Calculations on the transition state of the gas-phase protolysis Hf(CH3O)3(NH2) + NH3 → Hf(CH3O)2(NH2)2 + CH3OH (singlet path) with ωB97X-D3(BJ) yield a H···O separation in the nascent bond of 1.16 Å and a Mayer bond order of the incipient H···O bond of 0.53.